Computed values

- La4N2S3 in Pnnm, (100) surface, 13.6 Å film: DFT (PBE) electron affinity 2.50 eV